## non-crystalline InGaZnO₄, O atom (bonded to 2 Ga and 1 Zn; 2.81 Å from the defect) at an O vacancy holding one H (charge +1; as H on metal; the missing O was bonded to 1 In and 3 Ga; nearest metals Ga at 2.0 Å, Ga at 2.3 Å, Ga at 2.4 Å, In at 2.5 Å and Ga at 3.7 Å)
r2SCAN results
remark: not checked against measurements; a learned potential made the glass; without the cell's charged background, about 0.2 eV higher per unit of positive charge; with the core hole its sign may differ
initial-state O 1s binding-energy shift (relative to its element's mean in the defect-free film): 0.06 eV
initial-state O 1s binding-energy shift (relative to the same atom without the defect): 0.07 eV